Computed values

Sb substituting for Mg in BaMgSiS4 [P21/m] (1 in 4) was studied in PBEsol+D3(BJ), where its net spin magnetisation per cell equals 1 Bohr magnetons and its maximum local spin moment equals 0.302 Bohr magnetons.
Within r2SCAN, a neutral Au antisite on the Ni site in Au-Ni-Bi compound AuNiBi₂ [P-3m1] (36-site supercell, all Δμ = 0 relative to the elemental phases) (remark: doubtful) is found to have an E_form of 0.04 eV.
the Fe-Pd-Pt compound Fe₄Pd₃Pt₂ [Imm2] was studied in MACE-MPA-0 (machine-learned potential), where its G_Hill equals 73.44 GPa, its Young's modulus (Voigt–Reuss–Hill average) equals 193.8 GPa, its highest phonon frequency at q = 0 for the cell used in the calculation equals 211.5 cm⁻¹, its enthalpy of mixing ΔH_mix from the I4/mmm end members Fe₄Pd₅ and Fe₄Pt₅ equals -4.477 meV atom⁻¹, its polycrystalline Poisson's ratio ν (Hill average) equals 0.319 and its longitudinal acoustic velocity (polycrystalline average) equals 4.786 km s⁻¹.
Within r2SCAN, Hg on the Zn site (4-fold site) in potassium zinc phosphide KZn₄P₃ [R-3m] (sublattice concentration 1/16) is found to have a lattice constant a of 4.039 Å, a c-axis lattice parameter of 34.50 Å, a mean dopant–neighbour distance over the 4 closest atoms of 2.652 Å and a relative change in volume per atom of 1.953 %.
Within PBEsol, a (101)-oriented surface of Pt-Pd-Al compound PtPd₂Al [I4/mcm] (d_slab = 11.1 Å) is found to have a specific surface energy of 1.77 J/m2.
Within PET-MAD-S 1.6 (machine-learned potential), Bi₆SbAs₃Se₄ [P1] is found to have an enthalpy of formation of -0.15 eV per atom.
A (010)-oriented surface of tungsten silicide W₂Si [Fddd] (d_slab = 4.2 Å) was studied in r2SCAN, where its calculated band gap equals 0.00 eV.
the titanium molybdenum carbide Ti₃MoC₃ [Cmcm] was studied in r²SCAN+SOC (remark: doubtful: it includes the strain energy of another functional's geometry), where its enthalpy of formation equals -0.81 eV per atom.